Simulation summary

normal Al-O bond in the near-interface region of the Al₂O₃/4H-SiC(0001) stack, 1.3 Å into the amorphous Al2O3 from interface 1, the Si face, (0001), of 4H-SiC against Al2O3, total charge 0, reaction: Al-O + H2 → Al-H + H-O by r²SCAN (remark: one path at one site in one model; the bonds that change differ from those named; not checked against measurements) -> initial-state energy on the reaction path, measured from the bare neutral site and isolated H₂ 0.59 eV, relative energy of the transition state (zero: separated neutral site and H₂ gas molecule) 1.82 eV, final-state energy relative to the isolated neutral site and gas-phase H₂ 1.47 eV
oxygen vacancy near the a-Y₂O₃/a-SiO₂ interface, 0.7 Å into the amorphous Y2O3 from interface 1, total charge 0, reaction: the O vacancy + H2 → 2 H on its cations by HISS (remark: one path at one site in one model; the H2 is bound to the site; not checked against measurements) -> initial-state energy on the reaction path, measured from the bare neutral site and isolated H₂ 0.89 eV, relative energy of the transition state (zero: separated neutral site and H₂ gas molecule) 0.99 eV, final-state energy relative to the isolated neutral site and gas-phase H₂ -0.51 eV